Simulation summary

ωB97M-V/SMD//B3LYP-D4 run on the aqueous cleavage of the Ge-Si bond of GeF3-SiH3 (a cluster model of SiGe) by water, 3 further explicit waters, in pure water, associative path (remark: this method missed its lab check) finished: G(TS1) − ΣG(isolated reactants) at 25 °C (Ge–O bond formation and 2 H transfers) = 54.3 kJ mol⁻¹, relative Gibbs energy of the intermediate adduct (25 °C, separated reactants taken as zero) = 14.8 kJ mol⁻¹, Gibbs free energy of TS2 (Ge–Si bond cleavage with H transfer) relative to the separated reactants at 25 °C = 189.7 kJ mol⁻¹, ΔG(separated reactants → product complex) at 25 °C = -3.6 kJ mol⁻¹
PBE0-D3(BJ)/SMD//B3LYP-D4 run on Ge-O bond breaking by F⁻(aq) in SiGe modeled as a GeH₂(SiH₃)-OH cluster, 3 further explicit waters, etchant at 1 mol/L, associative path (remark: this method missed its lab check; no saddle was found, so a constrained structure stands in for it) finished: Gibbs free energy of the first transition state (Ge-F bond formation) relative to the separated reactants at 25 °C = 66.5 kJ mol⁻¹, Gibbs free energy of TS2 (Ge–O bond cleavage with H transfer) relative to the separated reactants at 25 °C = 84.7 kJ mol⁻¹
ωB97M-V/SMD//B3LYP-D4 run on Si–O bond cleavage in Si(OSiH₃)F₂-OSiH₃ (a cluster model of SiO₂) by HF₂⁻ in aqueous solution, 4 further explicit waters, etchant at 1 mol/L, associative path (remark: this method missed its lab check; in ωB97M-V/SMD it lies below a neighboring minimum, so is no barrier from that side) finished: Gibbs free energy of the first transition state (Si-F bond formation) relative to the separated reactants at 25 °C = 24.2 kJ mol⁻¹, relative Gibbs energy of the third transition state (hydrogen transfer, 25 °C, separated reactants = 0) = -10.4 kJ mol⁻¹
LC-ωPBE-D3(BJ)/SMD//B3LYP-D4 run on aqueous cleavage of the Si-P bond of SiF3-PH2 (a cluster model of phosphorus-doped silicon) by F⁻, 3 further explicit waters, etchant at 1 mol/L, associative path (remark: this method missed its lab check; no saddle was found, so a constrained structure stands in for it; in ωB97M-V/SMD it lies below a neighboring minimum, so is no barrier from that side) finished: Gibbs free energy of the first transition state (Si-F bond formation) relative to the separated reactants at 25 °C = 36.3 kJ mol⁻¹
ωB97M-V/SMD//B3LYP-D4 run on the aqueous cleavage of the Si-Ge bond of Si(GeH3)(SiH3)(OH)-GeH3 (a cluster model of SiGe) by F⁻, 3 further explicit waters, etchant at 1 mol/L, associative path (remark: this method missed its lab check; the vibrations don't confirm a saddle) finished: Gibbs free energy of the first transition state (Si-F bond formation) relative to the separated reactants at 25 °C = 36.0 kJ mol⁻¹
PBE0-D3(BJ)/SMD//B3LYP-D4 run on the aqueous cleavage of the Si-O bond of Si(OSiH3)3-OSiH3 (a cluster model of SiO2) by H3PO4, 3 further explicit waters, etchant at 1 mol/L, associative path (remark: this method missed its lab check) finished: Gibbs free energy of the first transition state (Si-O bond formation) relative to the separated reactants at 25 °C = 64.8 kJ mol⁻¹, relative free energy ΔG of the adduct IM1 at 25 °C (separated reactants taken as zero) = 55.6 kJ mol⁻¹
ωB97M-V/C-PCM//B3LYP-D4 run on the aqueous oxidation of the Ge-Si bond of GeH2(OH)-SiH3 (a cluster model of SiGe) by ClO⁻, 3 further explicit waters, etchant at 1 mol/L, multistep oxidation (remark: this method missed its lab check; no saddle was found, so a constrained structure stands in for it) finished: Gibbs free energy of the first transition state (Ge-O bond formation) relative to the separated reactants at 25 °C = 39.0 kJ mol⁻¹
ωB97M-V/C-PCM//B3LYP-D4 run on Si–Si bond scission in SiF₃-SiH₃ (Si cluster model) by aqueous F⁻ in the presence of NH₄⁺, 3 further explicit waters, etchant at 1 mol/L, its parts already together, associative path (remark: this method missed its lab check; no saddle was found, so a constrained structure stands in for it) finished: Gibbs free energy of the first transition state (Si-F bond formation) relative to the separated reactants at 25 °C = 36.5 kJ mol⁻¹